Calculations on the reaction cyclo[CCHCHCHCHCH]* + O* → cyclo[CCCHCHCHCH]* + OH* on Ru(10-11) with r2SCAN+rVV10//rev-vdW-DF2 (remark: the same calculation in rev-vdW-DF2 missed its lab check) yield an activation barrier from the separately adsorbed reactants of 1.62 eV. Calculations on the elementary step cyclo[C(CHC)CHCHCHCHCH]* + O* -> cyclo[C(CC)CHCHCHCHCH]* + OH* on the Mo(111) surface with rev-vdW-DF2 (remark: this method missed its lab check) yield an activation barrier from the separately adsorbed reactants of 1.55 eV.